Calculated properties

At the HSE06 + Boltzmann transport with a constant mean free path level, Cu5 S7 Sn2 (C2, #5) (r2SCAN structure, axes b < c < a) (remark: the same calculation in r2SCAN missed its lab check) shows an ordinary weak-field Hall coefficient at 295 K (negative if electron-like) (averaged over directions) of 12.6 ×10⁻¹⁰ m³/C.
According to PBEsol + Boltzmann transport with a constant mean free path, Pb3 Sr1 (Pm-3m, #221) (r2SCAN structure) (remark: the same calculation in r2SCAN missed its lab check; the lattice has imaginary phonons at 295 K in one or more functionals) has an ordinary weak-field Hall coefficient at 295 K (negative if electron-like) of -24.1 ×10⁻¹⁰ m³/C.
According to PBEsol + Boltzmann transport with a constant mean free path, Ca1 Ir1 Sn2 (Cmcm, #63) (r2SCAN structure, axes a < c < b) (remark: the same calculation in r2SCAN missed its lab check) has an ordinary weak-field Hall coefficient at 295 K (negative if electron-like) (field along a) of 0.287 ×10⁻¹⁰ m³/C, an ordinary weak-field Hall coefficient at 295 K (negative if electron-like) (field along b) of 7.98 ×10⁻¹⁰ m³/C, an ordinary weak-field Hall coefficient at 295 K (negative if electron-like) (field along c) of 2.81 ×10⁻¹⁰ m³/C and an ordinary weak-field Hall coefficient at 295 K (negative if electron-like) (averaged over directions) of 3.69 ×10⁻¹⁰ m³/C.
At the r2SCAN + Boltzmann transport with a constant mean free path level, Nb2CP (P63/mmc) (r2SCAN structure) (remark: this method missed its lab check) shows an ordinary weak-field Hall coefficient at 295 K (negative if electron-like) (field along a) of -1.17 ×10⁻¹⁰ m³/C, an ordinary weak-field Hall coefficient at 295 K (negative if electron-like) (field along c) of -1.30 ×10⁻¹⁰ m³/C and an ordinary weak-field Hall coefficient at 295 K (negative if electron-like) (averaged over directions) of -1.21 ×10⁻¹⁰ m³/C.